Formula & Symmetry & Method & Calculated min. direct gap [eV] \\
\hline
Cs2LiNbS4 & No. 70 & HSE06 & 3.31 \\